Simulation summary

Task: estimate the DFT (r2SCAN) result for the point defect In_Cu⁰ (site 2 of 4) in triclinic In₃Cu₈Hf in P1 (36-atom cell).
Answer: average displacement of first-nearest-neighbor atoms away from the defect site 0.095 Å and largest displacement of a host atom 0.123 Å

Q: What does DFT (r2SCAN) give for the point defect V_Cl⁰ in trigonal SnAgCsCl₆ in P312 (27-atom cell)?
A: The cell spin magnetic moment is 1 Bohr magnetons and the maximum site-projected spin moment is 0.248 Bohr magnetons.

Q: What does MACE-MPA-0 (machine-learned potential) give for the point defect Te_I in orthorhombic Li₃ClI₂ in Imm2 (1 in 10)?
A: The substitution energy E_sub is 2.06 eV.

Q: What does DFT (r2SCAN) give for a neutral Sb-on-P antisite in Sc4C2SbP in P-6m2 (32-atom cell)?
A: The average displacement of first-nearest-neighbor atoms away from the defect site is 0.148 Å and the largest displacement of a host atom is 0.160 Å.

Task: estimate the HISS+SOC result for orthorhombic Zn₂NBr(1 0 0) in Pna2₁ (9.3 Å film) (remark: doubtful: it includes the strain energy of another functional's geometry).
Answer: surface energy γ 0.71 J/m²

Q: What does r²SCAN+SOC give for the (10-10) surface of La3RhPt2In3 in P-62m (6.6 Å film)?
A: The E_vac − EF is 2.72 eV.

Task: estimate the hybrid DFT (HSE06) result for a (101̄0) slab of Co₃FeSc₂ (about 8 Å thick (on the ordered crystal's own axes), with Zr for the outermost Sc).
Answer: calculated band gap 0.00 eV

Task: estimate the r²SCAN+D3(BJ) result for monoclinic W₂TaS₅Se in Cm.
Answer: length of lattice vector a 5.621 Å, lattice constant b 9.757 Å, c-axis length 6.414 Å and β angle of the conventional unit cell 106.8 deg

Q: What does hybrid DFT (HSE06) give for a (110) film of Fe2Ge (about 11 Å thick, with Co for the outermost Fe)?
A: The calculated band gap is 0.00 eV.

Task: estimate the DFT-PBEsol result for the point defect Fe_Rh in L12 Rh₃Ta in Pm3̄m (1 in 24).
Answer: N(E) within ~0.4 eV of EF 0.637 states/eV per atom, near-EF spin polarization -2.15 %, cell spin magnetic moment 1.858 Bohr magnetons and maximum site-projected spin moment 2.003 Bohr magnetons

Task: estimate the MACE-MPA-0 (machine-learned potential) result for the point defect Co_Ru in hexagonal RuYP in P6̄2m (1 in 9).
Answer: substitution energy E_sub 0.42 eV

Q: What does hybrid DFT (HSE06) give for trigonal Co₈WTa₃ in P3m1?
A: The N(E) within ~0.4 eV of EF is 0.749 states/eV per atom.

Task: estimate the DFT (r2SCAN) result for tetragonal NiAl₃Rh₄Mo₈ in I4/mmm.
Answer: calculated band gap 0.00 eV

Task: estimate the r²SCAN+rVV10 result for a two-dimensional crystal of rhombohedral MnCa₂I₆ in R3̄ (2 layers).
Answer: electron affinity (EA) 3.46 eV

Q: What does DFT-PBEsol give for triclinic PdNi₂Co₃FeMn in P1̄?
A: The ρ is 9.402 g/cc, the mean NN distance is 2.509 Å, the length of lattice vector a is 5.017 Å, the lattice constant b is 5.027 Å, the c-axis length is 5.033 Å and the mean separation ⟨d⟩ between nickel and its 12 closest neighbors is 2.518 Å.

Q: What does DFT (r2SCAN) give for the point defect Zn_Al in tetragonal AlAgGeO₄ in I4̄ (1 in 5)?
A: The calculated maximum bandgap in the neighbourhood of the Fermi energy is 2.055 eV and the calculated electronic gap between occupied and empty levels is 0.000 eV.

Task: estimate the HISS result for tetragonal NiIr₄Y₅(1 1 0) in P4/mmm (9.4 Å film).
Answer: N(E) within ~0.2 eV of EF 0.449 states/eV per atom

Task: estimate the r²SCAN+SOC result for B19 PtV (remark: doubtful: it includes the strain energy of another functional's geometry).
Answer: formation energy from the elements -0.60 eV per atom

Q: What does DFT-PBEsol give for tetragonal ZnCo₂Sc₃ in P4/mmm?
A: The formation energy from the elements is -0.38 eV per atom.

Task: estimate the PBEsol+SOC result for a two-dimensional crystal of PtVSe₄.
Answer: maximum site-projected spin moment 1.144 Bohr magnetons and largest absolute orbital contribution to an atom's magnetic moment 0.018 Bohr magnetons

Task: estimate the DFT-PBEsol result for the point defect V_Cr⁰ (6-fold site) in triclinic Cr₃KO₈ in P1̄ (36-atom cell, from the pure elements) (remark: doubtful: it relaxed to a cell whose proportions differ from the given one's by over 8%).
Answer: E_form 6.66 eV

Task: estimate the PET-OMAD-S (machine-learned potential) result for Hf3Ti5C2N4 in P1.
Answer: Hill shear modulus 115.0 GPa, VRH-averaged elastic modulus E 289.2 GPa, Γ-point frequency of the computational cell's topmost phonon branch 724.8 cm-1, enthalpy of mixing ΔH_mix from the P1 end members Hf₄CN₂ and Ti₄CN₂ 23.76 meV atom⁻¹, Poisson's ratio (Hill) 0.258 and isotropic aggregate VP 6.400 km s⁻¹

Task: estimate the DFT-PBEsol result for tetragonal Pd₂W₃V in P4mm.
Answer: volume per atom 14.8 Å^3/atom

Task: estimate the DFT (r2SCAN) result for the point defect Ir_Zn⁰ in tetragonal ZnIr₃Hf₄ in I4/mmm (32-atom cell).
Answer: N(E) within ~0.4 eV of EF 0.539 states/eV per atom

Q: What does r²SCAN+SOC give for the point defect Heᵢ⁰ in tetragonal AlZn₄Pd₃La₂ in P4̄m2 (30-atom cell, from the pure elements) (remark: doubtful: it includes the strain energy of another functional's geometry)?
A: The E_form is 1.77 eV.

Q: What does DFT (LDA) give for the point defect B_C in trigonal Sc₂C in P3̄m1 (1 in 9)?
A: The N(E) within ~0.4 eV of EF is 0.895 states/eV per atom.

Task: estimate the r²SCAN+D3(BJ)+SOC result for cubic Ti₆CSb₂(1 1 1) in Fm3̄m (9.6 Å film).
Answer: calculated band gap 0.00 eV

Task: estimate the hybrid DFT (HSE06) result for monoclinic RuNb₄ in C2/m.
Answer: calculated band gap 0.00 eV

Q: What does DFT (r2SCAN) give for tetragonal Sn₂Ca₄N(0 0 1) in I4₁/amd (21.5 Å film)?
A: The N(E) within ~0.2 eV of EF is 0.524 states/eV per atom.

Task: estimate the DFT (r2SCAN) result for orthorhombic MoWTa in Fmm2.
Answer: volume per atom 16.5 Å^3/atom

Q: What does hybrid DFT (HSE06) give for hexagonal Al₃NiPt₂Hf₃(101̄0) in P6̄2m (12.2 Å film) (remark: doubtful: it includes the strain energy of another functional's geometry)?
A: The surface energy γ is 2.26 J/m².

Q: What does optB88-vdW give for the point defect Te_In⁰ (site 2 of 2) in monoclinic In₂BiSbTe₆ in Cm (30-atom cell, from the pure elements) (remark: doubtful: it includes the strain energy of another functional's geometry)?
A: The E_form is 1.12 eV.